Calculated properties

crystal, space group, case, method, remark, principal ¹⁷⁷Hf hyperfine value (smallest in size) [MHz], principal ¹⁷⁷Hf hyperfine value (middle in size) [MHz], principal ¹⁷⁷Hf hyperfine value (largest in size) [MHz]
monoclinic hafnia, P2₁/c, "substitutional indium on the hafnium site paired with copper at an interstitial site (In_Hf–Cuᵢ), charge -1, spin 1/2, about C1 symmetry, nucleus: Hf with 7 O at 2.04 to 2.28 Å, 4.36 Å from the atom with the most spin", DFT-HSE06, "hardly checked against measurements for such a metal; this charge is never the stable one; the orbital term is left out, and may be large; the isotropic part lacks core polarization", 38.0, 38.7, 41.8